Calculations on TiAl in P-6m2 (-3% biaxial strain in the (0001) plane) with GGA-PBEsol (remark: doubtful) yield an energy relative to the unstrained cell of 21.88 meV/atom.
Calculations on bismuth ferrite in R3c, no. 161 (under biaxial strain of +2% in the (10-10) plane) with SevenNet-l3i5 (machine-learned potential) yield an energy relative to the unstrained cell of 4.142 meV/atom and a mean in-plane stress, positive in tension of 2.489 GPa.
With GGA-PBEsol, we obtain for Mg2SSe in P-4m2, no. 115 (under biaxial strain of -1% in the (001) plane) an energy relative to the unstrained cell of 0.682 meV/atom and a mean in-plane stress, positive in tension of -0.457 GPa.
With PET-OMAD-S (machine-learned potential), we obtain for S4Se4Sn3Ti in Cm, no. 8 (-1.5% strain applied along the [100] axis) an energy relative to the unstrained cell of 1.047 meV/atom and a uniaxial stress, positive in tension of -0.951 GPa.